DFT results

| formula | symmetry | case | functional | remark | result | experiment |
|---|---|---|---|---|---|---|
| Ta4W | I4/m | (100) surface, 3.6 Å film | HSE | - | work function φ 4.06 eV | - |
| MgTe(100) slab | P4₂/mnm, No. 136 | 3.9 Å film | WC | - | valence band maximum below the vacuum level 5.73 eV | - |
| IrPt(001) slab | I4₁/amd, No. 141 | 11.6 Å film | PET-MAD-S 1.6 (machine-learned potential) | - | surface energy γ 2.47 J/m2 | - |
| Hf₄Ti₂CN₅ | P3m1, No. 156 | - | GGA-PBEsol | - | mean density of states in a window of roughly ±0.4 eV centred on E_F 0.302 states/eV per atom | - |
| In5N3P2 | R3m | neutral P vacancy (site 1 of 2), 30-atom cell | LDA | - | mean density of states in a window of roughly ±0.4 eV centred on E_F 0.149 states/eV per atom | - |
| Zn4SSePo2 | I-42m | - | PET-MAD-S 1.6 (machine-learned potential) | - | volume per atom 26.0 Å³ per atom | - |
| Ge₃C | Imm2, No. 44 | - | GGA-PBEsol | - | volume per atom 17.2 Å³ per atom | - |
| TiRh | Cmcm, No. 63 | - | mBEEF | - | theoretical bandgap energy 0.00 eV | TiRh (phase not stated): band gap = 0 eV (a metal, no gap) |
| Hf₂ZrN₄ | Cmcm, No. 63 | - | GGA-PBEsol | - | K_0 251 GPa | - |
| MgY4AuZn2 | R-3m | neutral Y-on-Mg antisite, 32-atom cell, from the pure elements | HSE | doubtful: it includes the strain energy of another functional's geometry | E_form 1.40 eV | - |
| ZrS₂ | - | sheet | HSE | - | theoretical largest eigenvalue gap in the neighborhood of the Fermi level 2.078 eV; theoretical HOMO-LUMO energy gap ΔE_HL 2.078 eV | - |
| YIn7 | Fm-3m | Cd substituting for In (next to 10 In and 2 Y), 1 in 28 | r²SCAN | - | mean density of states in a window of roughly ±0.4 eV centred on E_F 0.459 states/eV per atom | - |
| RbEuO2 | R-3m | - | HSE | - | maximum site-projected spin moment 5.987 Bohr magnetons | - |
| Fe₃Al₂(100) slab | Fdd2, No. 43 | 6.4 Å film | GGA-PBEsol | doubtful: the cells may differ in a second way, such as a distortion that only some of them made, so their differences needn't come from the stated change | net magnetic moment μ 1.19 Bohr magnetons per atom | - |
| Co5Cu2 | Immm | - | SevenNet-0 (machine-learned potential) | - | ΔH_f 0.10 eV atom⁻¹ | - |
| BaAu₂Sn | P6₃/mmc, No. 194 | Sn-site Pb, 1 in 8 | BEEF-vdW | - | mean density of states in a window of roughly ±0.4 eV centred on E_F 0.502 states/eV per atom | - |